Simulation summary

Compound, System, Theory, Remark, Result
bare C54-TiSi2(001), "O atom (in Cl2MoO; bonded to Mo, and to Si and Ti of the surface) of reacted MoOCl4 (split into Cl2Mo (on Si and Ti), O (on Si and Ti) and 2 × Cl (on Ti)), coverage 0.64 per nm²", RPBE ΔSCF on r2SCAN+rVV10 geometries, "not checked against measurements; the thin slab distorts; the surface is metastable, as it has a lower form; other products may be lower", ΔBE(O 1s) vs. O bonded to Mo in MoOCl₄(g) (adsorbate-free surface work function Φ added) -5.03 eV
TaBr₅* + NH₃* formation from Ta(NH₃)Br₅* on the (101̄1) plane of ε-TaN with a terminating N layer, -, optB88-vdW//rev-vdW-DF2, "the same calculation in rev-vdW-DF2 missed its lab check; the path may rise further; only an estimate, as no saddle converged; a reactant or product has no intact minimum; further bonds break past the saddle", "forward barrier Ea,fwd, referenced to the adsorbed reactant 0.20 eV"
As dangling bond (backed by two Ga and one In) with S in place of the As near the interface of Al2O3 on In0.5Ga0.5As(110), "0.6 Å into the In₀.₅Ga₀.₅As from interface 1, its upper (110) face against Al₂O₃", HSE06, one site in one model; the defect moves or rebonds away from this site; not checked against measurements, passivation reaction energy (negative if exothermic) exchanging atoms with orthorhombic S8 and grey As (Fermi level at mid-gap of In0.5Ga0.5As) -0.72 eV
single F atom inserted into amorphous W₆₄B₂₀N₁₆, average over structural realizations, r2SCAN, "not checked against measurements; a most stable site has a host atom moved to another place, and a lower one may have been missed; a site's energy may be too low, if the glass itself settled; a cell of the glass isn't fully settled; a learned potential made the glass", "zero-point vibrational energy correction to the dissolution energy at the most favourable site, with respect to F₂ gas 0.02 eV"
the reaction Co(tmeda)Cl2* → Co(tmeda)Cl* + Cl* on Co/Si-terminated CoSi(100) precovered with 5.1 CH3 per nm², "1.56 nm² cell, tmeda: tetramethylethylenediamine", rev-vdW-DF2, "this method missed its lab check on clean surfaces' barriers; the barrier may be too high, as the path starts above the reactants' lowest state", "forward barrier Ea,fwd, referenced to the adsorbed reactant 0.91 eV; apparent activation energy relative to the gas-phase reactant -1.03 eV"
In-Zn-O in the amorphous phase (In:Zn at. ratio 2:1), "O atom (neighbours Zn at 1.91 Å (which has 4 O), Zn at 1.93 Å (4 O), In at 2.10 Å (6 O)), no defects, quench #5, broadening = 1 eV, energy calibrated to expt. ZnO peak", r2SCAN with a full core hole, such values missed their lab check; a learned potential made the glass, "O K-edge absorption onset at a cross section of 0.25 Mb 531.35 eV; centroid energy of the O K-edge absorption spectrum between 528 and 548 eV 538.41 eV; E_peak (O K-edge XAS, peak 1 of 4) 535.1 eV; O K-edge XAS peak position (peak 2 of 4) 536.7 eV; O K-edge absorption peak energy (3rd of 4 peaks) 540.7 eV; energy position of peak 4 of 4 in the O K-edge X-ray absorption near-edge structure 543.7 eV"
the sublimation Al3(C6H18PSi2)3H6(s) → Al3(C6H18PSi2)3H6(g) (C6H18PSi2 has SMILES C[Si](C)(C)[P-][Si](C)(C)C), "molecular crystal, space group P63", r2SCAN-D4//rev-vdW-DF2, the same calculation in rev-vdW-DF2 missed its lab check on differences between like compounds, sublimation energy excluding zero-point and thermal contributions 143.6 kJ mol⁻¹; enthalpy of sublimation at 298 K 139.6 kJ mol⁻¹; D4 contribution to ΔE_sub (static) 105.5 kJ mol⁻¹
In-Zn-O in the amorphous phase (In:Zn at. ratio 5:1), "O atom (neighbours In at 2.17 Å (which has 6 O), In at 2.17 Å (6 O), In at 2.24 Å (6 O), In at 2.30 Å (5 O); 2.86 Å from the defect) at an O vacancy with one H 2.1 Å away (charge -1; as H on metal; the missing O was bonded to 3 In; the metals nearest to the vacant site are In at 1.7 Å, In at 1.8 Å, In at 2.2 Å, In at 3.6 Å and In at 3.9 Å)", LAK on r2SCAN geometries, "such values missed their lab check; a learned potential made the glass; the structure isn't a minimum in HSE06; metals trap two of the electrons, and in HSE06 such forms are almost never as stable as charge +1", electric quadrupole coupling constant C_Q of the O-17 nucleus -2.82 MHz; EFG tensor asymmetry 0.56